Ca₅Sb₃ (space group No. 193) was studied in r²SCAN+rVV10, where its B_0 equals 41 GPa.

Within r²SCAN+U, Na₄CrO₅ (space group No. 2) is found to have a B_0 of 20 GPa.

Within DFT (r2SCAN), Zr₂BeSi (space group No. 38) is found to have a B_0 of 135 GPa.

Within DFT (r2SCAN), ordered ZrSn₀.₂₅Si₁.₇₅ (space group No. 2) is found to have a B_0 of 121 GPa.

Cu16Cd7FeO32 (space group I-4) was studied in r²SCAN+U, where its B_0 equals 152 GPa.

YZr₂N₃ (space group No. 71) was studied in DFT (r2SCAN), where its B_0 equals 230 GPa.

CaY4O6 (space group Cmcm) was studied in DFT (r2SCAN), where its B_0 equals 134 GPa.

RbPt₂S₃ (space group No. 166) was studied in DFT (r2SCAN), where its B_0 equals 36 GPa.

Within DFT (r2SCAN), BaTa₄O₆ (space group No. 123) is found to have a B_0 of 220 GPa.

Within DFT (r2SCAN), ordered Ta₀.₂Nb₀.₈C (space group No. 166) is found to have a B_0 of 315 GPa.

Nd4Au5Zn3 (space group Pm) was studied in DFT (r2SCAN), where its B_0 equals 83 GPa.

Within DFT (r2SCAN), Sc₂Co₁₂Ge₇ (space group No. 174) is found to have a B_0 of 140 GPa.